Simulation summary

When the gas-phase dissociative ionization e⁻ + GaH3(NHMe2) → GaH3 + HNMe2⁺ + 2 e⁻ is calculated with ωB97M-V//ωB97X-D3(BJ) (remark: not checked against measurements), the thermochemical threshold at 0 K is 9.22 eV. When the gas-phase dissociative electron attachment e⁻ + IrMeCl → IrMe⁻ + Cl is calculated with CCSD(T)//ωB97X-D3(BJ) (remark: not checked against measurements; a ground state's spin is unsure), the thermochemical threshold at 0 K is 2.06 eV. When Os⁻ production from gas-phase OsO by electron attachment with O atom loss is calculated with CCSD(T)//ωB97X-D3(BJ) (remark: not checked against measurements; some of this molecule's thresholds have a large triples correction; a ground state's spin is unsure; lacks the spin-orbit correction), the thermochemical threshold at 0 K is 4.11 eV. When the dissociative ionization channel e⁻ + P(SiH3)3 → P(SiH3)2⁺ + SiH3 + 2e⁻ (gas phase, rearranged cation) is calculated with r2SCAN-D4//ωB97X-D3(BJ) (remark: not checked against measurements), the thermochemical threshold at 0 K is 10.41 eV. We ran r2SCAN-D4//ωB97X-D3(BJ) on the gas-phase dissociative electron attachment e⁻ + CFClBr2 → CFBr2⁻ + Cl (remark: not checked against measurements) and found that its thermochemical threshold at 0 K is 0.74 eV. We ran r2SCAN-D4//ωB97X-D3(BJ) on the gas-phase dissociative electron attachment e⁻ + EtCOOH → CH3CH2CO + OH⁻ (parent molecule: propionic acid) (remark: not checked against measurements) and found that its thermochemical threshold at 0 K is 2.92 eV. We ran CCSD(T)//ωB97X-D3(BJ) on the gas-phase dissociative electron attachment e⁻ + SiEt(NMe2) → SiEt + NMe2⁻ (remark: not checked against measurements) and found that its thermochemical threshold at 0 K is 3.55 eV. We ran r2SCAN-D4//ωB97X-D3(BJ) on the gas-phase dissociative ionization e⁻ + PHMe → PMe + H⁺ + 2 e⁻ (remark: not checked against measurements) and found that its thermochemical threshold at 0 K is 16.75 eV.